| compound | system | method | remark | result |
|---|---|---|---|---|
| amorphous Si3N4 with 4.3 NH2 and 4.3 NH per nm² | reaction N-H* + Hf(MeCp)2Me(OMe) → N-Hf(MeCp)2Me* + MeOH (Hf(MeCp)2Me(OMe) = methoxo(methyl)bis(methylcyclopentadienyl)hafnium) at a full inhibitor layer of acetic acid (bound by AcOH + NH2* → C2H3O2* + NH3; 4.3 per nm²), 1.16 nm² cell, gas at 10 Pa | transition-state theory on rev-vdW-DF2//r2SCAN+rVV10 | not checked against measurements; a spectator ligand has slipped on or left its metal; its edge-sharing tetrahedra may be unusually reactive; one patch of a glass that a learned potential made; the slab has a lower form; with estimated vibrations | Arrhenius E<sub>a</sub> of the reaction from the adsorbed state at 250 °C 2.45 eV; log10 of the rate constant from the adsorbed state in s⁻¹ at 250 °C -13.7; log10 k<sub>r</sub> (reverse reaction, k<sub>r</sub> in s⁻¹) at 250 °C 10.4; base-10 logarithm of the reactive sticking coefficient, 250 °C -26.4 |
| F in place of one Ru atom 4.2 Å below the Ru(0001) surface | - | rev-vdW-DF2 | this method missed its lab check on pure metals | substitutional formation energy E<sub>f</sub> (μ_F from gaseous HF minus 1/2 H<sub>2</sub>, μ_Ru from bulk solid Ru) 4.35 eV |